Computed values

Within HSE, Sc<sub>2</sub>GaN<sub>3</sub> (scandium gallium nitride) (P-3m1, trigonal) is found to have a calculated E<sub>g</sub> (direct) of 3.224 eV.
Within HSE, R8 Si (R-3, rhombohedral) (remark: doubtful: the gap is so narrow that the bands may be crossed or inverted) is found to have a calculated E<sub>g</sub> (direct) of 1.260 eV. Experiment gives Si (Fd-3m) a smallest direct gap of 3.48 eV.
Within revPBE, Cu<sub>2</sub>GaAlO<sub>4</sub> (copper gallium aluminum oxide) (P-3m1, trigonal) ([0001] axis strained uniaxially by +2%) is found to have a calculated E<sub>g</sub> (direct) of 2.013 eV.
Within WC, ordered Sc<sub>0.5</sub>Al<sub>0.5</sub>N (R-3m, rhombohedral) is found to have a calculated E<sub>g</sub> (direct) of 2.532 eV.
Cs<sub>2</sub>AlGaS<sub>4</sub> (cesium aluminum gallium sulfide) (C2, monoclinic) ((001) plane strained biaxially by -2.4%) was studied in GW (G0W0@PBEsol), where its calculated E<sub>g</sub> (direct) equals 5.057 eV.
Within GW (G0W0@LDA), zinc-blende ZnS (F-43m, cubic) ((001) plane strained biaxially by +2%) is found to have a calculated E<sub>g</sub> (direct) of 3.208 eV. Experiment gives unstrained ZnS (sphalerite, F-43m) a band gap of 3.6 eV (at Γ).
marcasite-type FeSe<sub>2</sub> (Pnnm, orthorhombic) was studied in GW (G0W0@PBE), where its calculated E<sub>g</sub> (direct) equals 0.941 eV.
An isolated sheet of SnBiInTe<sub>4</sub> (tin bismuth indium telluride) (-0.75% in-plane biaxial strain) was studied in LDA, where its calculated E<sub>g</sub> (direct) equals 0.624 eV.